First-principles data

Q: What does hybrid DFT (HSE06) give for a Ga monovacancy (V$_{Ga}$) in ZnGaInO$_{4}$ (P2/m) (ordered cation arrangement, net magnetization 1 μB (q = 0), 0 μB (q = -1)) (remark: one charge is never the lowest (negative U); the same atoms are lower as another defect; the carrier changes its orbital on the way; from an extrapolated curve; such barriers missed their lab check, and real ones can be far lower)?
A: The classical capture barrier from the configuration-coordinate curves (hole capture at charge -1) is 0.03 eV.

Task: estimate the rev-vdW-DF2//r2SCAN+rVV10 result for the reaction SiCl4(g) → SiCl3* + Cl* (dissociative adsorption) at two neighbouring atoms of a step's edge (bare Si and bare Si) on otherwise H-covered 4H-SiC(000-1) with bilayer steps (2.62 nm² cell) (remark: r2SCAN+rVV10 missed its lab check on barriers; a spin crossing wasn't calculated; a structure isn't fully relaxed; its electronic state is in doubt).
Answer: transition-state energy (relative to the separated reactants) -0.18 eV